## triclinic Cu₂SnSiF₁₂ in P-1, triclinic
TM results
net moment: 0.12 μB/atom

## monoclinic NaAgCd₂In₂S₆ in Pm, monoclinic
PET-MAD-S 1.6 (machine-learned potential) results
shear modulus (Hill average): 10.41 GPa
Young's modulus (Hill average): 29.17 GPa
Poisson's ratio (Hill average): 0.401
longitudinal speed of sound in a polycrystal: 3.874 km/s
transverse speed of sound in a polycrystal: 1.573 km/s
elastic Debye temperature: 179.9 K